DFT results

Mg2Rh3Sn2 [R3m]; r2SCAN meta-GGA; N_4d(EF) of Rh in states/(eV·Rh atom): 0.65; N_5s(EF) of Sn in states/(eV·Sn atom): 0.061; N_5p(EF) of Sn in states/(eV·Sn atom): 0.57
CaMg3Ta2N6 [No. 12]; r2SCAN meta-GGA; Ta 5d orbital occupancy per atom: 2.7; barycentre of the filled part of the Ta 5d band referenced to the valence band edge Ev: -3.61 eV; N 2p orbital occupancy per atom: 4.5; barycentre of the filled part of the N 2p band referenced to the valence band edge Ev: -2.50 eV